Calculations on Ca<sub>3</sub>Cu<sub>2</sub>Zn<sub>2</sub>As<sub>4</sub> (P-3m1) with r²SCAN+SOC (remark: The undoped crystal's own electrons and holes change the coefficient by 10 μV/K or more up to 10¹⁸ per cm³ at 300 K, up to 10¹⁹ at 600 K and up to 10²⁰ at 900 K, and the second set's often at heavier doping and lower temperature too. Those values hang on the gap, and on giving electrons and holes the same relaxation time. r2SCAN usually makes a gap too narrow. HSE06 gives these bands a gap of 0.61 eV) yield a Seebeck coefficient S of the undoped material at 300 K of -59 μV K⁻¹, a Seebeck coefficient S of the undoped material at 600 K of 13 μV K⁻¹ and a Seebeck coefficient S of the undoped material at 900 K of 27 μV K⁻¹.